Eu(OH)2I (P2_1/m, no. 11) by r²SCAN+rVV10 -> computed band gap including spin-orbit coupling 0.00 eV
CuTa2S6 (C2/m, no. 12) by r²SCAN+rVV10 -> magnitude of e²qQ/h at the Ta site 1233 MHz, highest pure quadrupole resonance frequency of tantalum 257 MHz